Calculated properties

With r²SCAN, we obtain for NpSiH (space group No. 63) an enthalpy of formation of -0.67 eV per atom.
With r²SCAN, we obtain for SrAg₅ (space group No. 191) an enthalpy of formation of -0.18 eV per atom.
With r²SCAN, we obtain for Y4Fe2Ga5 (space group P2/m) an enthalpy of formation of -0.39 eV per atom.
Calculations on Sc₆Co₂Rh (space group No. 71) with r²SCAN yield an enthalpy of formation of -0.34 eV per atom.
With r²SCAN, we obtain for Mg₂Pt₃Si₂ (space group No. 160) an enthalpy of formation of -0.68 eV per atom.
Calculations on Ta₃Co₃C (space group No. 227) with r²SCAN yield an enthalpy of formation of -0.30 eV per atom.
Calculations on Tl₄Dy₃ScS₈ (space group No. 166) with r2SCAN+rVV10 yield an enthalpy of formation of -1.70 eV per atom.
With r²SCAN, we obtain for MgAl₃Ge₃ (space group No. 148) an enthalpy of formation of -0.04 eV per atom.